Compound & Symmetry & System & Functional & Largest shift of a host atom [Å] \\
\hline
trigonal CoZr6As2 & P31m & neutral interstitial boron, 27-atom simulation cell & DFT (r2SCAN) & 0.783 \\